Computed values

compound  space group  case  theory  remark  result
monoclinic Mg1 Pb2 S2 Se2 Sn1  #11  -  AM05  -  hole mass (harmonic mean over directions) 0.180 m_e
orthorhombic Cs1 Na2 Rb1 S1 Se1  #44  -  r²SCAN  -  hole mass (harmonic mean over directions) 1.276 m_e; energy of mixing from CsRbNa2S2 and CsRbNa2Se2 in the P4mm structure 3.903 meV/atom
rhombohedral lutetium indium oxide (Lu₃InO₆)  #148  -  r²SCAN  doubtful  hole mass (harmonic mean over directions) 2.663 m_e
cubic As1 Cd4 Na4 P3  #215  -  HSE06  -  hole mass (harmonic mean over directions) 0.141 m_e; energy of mixing from NaCdAs and NaCdP in the F-43m structure 2.323 meV/atom
monoclinic Ge10 Pb1 S2 Se10 Sn1  #8  -  r²SCAN  -  hole mass (harmonic mean over directions) 0.288 m_e; energy of mixing from SnGe5SSe5 and PbGe5SSe5 in the Pm structure 0.073 meV/atom
monoclinic Mg3 S2 Te1  #8  -  r²SCAN  -  hole mass (harmonic mean over directions) 0.651 m_e
monoclinic As3 P1 S2 Te4  #8  -  r2SCAN+D3(BJ)  -  hole mass (harmonic mean over directions) 0.318 m_e; shear modulus (Hill average) 17.93 GPa; Young's modulus (Hill average) 37.80 GPa; highest zone-centre vibration of the computed cell 293.0 cm⁻¹; energy of mixing from Te2As2S and Te2P2S in the R-3m structure 4.739 meV/atom; Poisson's ratio (Hill average) 0.054
hexagonal nickel chloride (NiCl₂)  #186  freestanding sheet, 2-layer  MS2  -  hole mass (harmonic mean over directions) 0.834 m_e; largest spin moment on one atom 1.597 μB
trigonal H2 I1 La1  #164  freestanding sheet, 2-layer  LDA (VWN)  -  hole mass (harmonic mean over directions) 1.132 m_e
monoclinic Ba2 Ge1 Te4  #11  -  r²SCAN  -  hole mass (harmonic mean over directions) 0.350 m_e; shear modulus (Hill average) 10.45 GPa; Young's modulus (Hill average) 27.33 GPa; Poisson's ratio (Hill average) 0.307; longitudinal speed of sound in a polycrystal 2.679 km/s; transverse speed of sound in a polycrystal 1.413 km/s
triclinic barium iodide (BaI₄)  #2  -  r²SCAN  doubtful  hole mass (harmonic mean over directions) 1.309 m_e
cubic copper indium titanium selenide (Cu₃InTiSe₄)  #215  -  HSE06  doubtful  hole mass (harmonic mean over directions) 6.030 m_e
tetragonal sodium silver gallium selenide (NaAgGa₂Se₄)  #82  -  HSE06  -  hole mass (harmonic mean over directions) 0.450 m_e
BaPbSrCaTe4  P2/m  -  HSE06  -  hole mass (harmonic mean over directions) 0.625 m_e; energy of mixing from Ba2SrCaTe4 and Pb2SrCaTe4 in the P2/m structure 20.15 meV/atom
Ga3SiCP3  Pm  -  r²SCAN  -  hole mass (harmonic mean over directions) 0.333 m_e; shear modulus (Hill average) 73.51 GPa; Young's modulus (Hill average) 179.3 GPa; Poisson's ratio (Hill average) 0.220; Vickers hardness (empirical estimate) 11.10 GPa; longitudinal speed of sound in a polycrystal 7.053 km/s
Rb2LiAlF6  P-3m1  -  r2SCAN+SOC  doubtful  hole mass (harmonic mean over directions) 7.515 m_e
orthorhombic Ca3 O1 Si1  #74  -  r²SCAN  -  hole mass (harmonic mean over directions) 0.098 m_e
Sc2Ge2O7  P21/c  -  r²SCAN  -  hole mass (harmonic mean over directions) 1.512 m_e
Ba2SrMgSi2  Pmc21  -  LAK  -  hole mass (harmonic mean over directions) 0.531 m_e
tetragonal Ge1 Mg2 Se4  #121  -  PBEsol  doubtful  hole mass (harmonic mean over directions) 1.215 m_e
monoclinic As1 Cl1 Se1  #11  -  MS2  -  hole mass (harmonic mean over directions) 1.072 m_e
monoclinic Ag3 Br6 Cl1 I2  #12  -  PBEsol+D3  doubtful: the gap is so narrow that the bands may be inverted  hole mass (harmonic mean over directions) 1.083 m_e
Sr2SbAsO6  C2/m  -  HSE12s  doubtful  hole mass (harmonic mean over directions) 0.660 m_e
monoclinic Ag1 Cu2 S1 Se3 Ta1  #8  -  PBEsol  -  hole mass (harmonic mean over directions) 0.624 m_e; shear modulus (Hill average) 20.05 GPa; Young's modulus (Hill average) 50.53 GPa; highest zone-centre vibration of the computed cell 394.1 cm⁻¹; energy of mixing from Ag3TaSSe3 and Cu3TaSSe3 in the R3m structure -6.759 meV/atom; Poisson's ratio (Hill average) 0.260